tetragonal Fe2Al intermetallic (I4_1/amd, no. 141), (001) surface, t_film = 5.6 Å by GAM -> density of states within about 0.2 eV of the Fermi level 0.566 states/eV per atom, spin polarisation near the Fermi level -52.74 %, largest spin moment on one atom 2.646 μB
rhombohedral Cd2Zn5S5Te2 (R3m, no. 160) by PBEsol+D3(BJ) -> calculated widest gap near the Fermi level 0.271 eV, calculated gap between filled and empty levels 0.271 eV
monoclinic tantalum niobium oxide (TaNbO5) (Cm, no. 8) by HSE06 hybrid DFT -> volume 17.8 Å³/atom
La2BiO2 (I4/mmm), Nb substituting for La, 1 in 10 by PBEsol+DMFT -> largest lasting moment of a d shell in the paramagnet 0.299 μB, largest instantaneous moment of a d shell 1.493 μB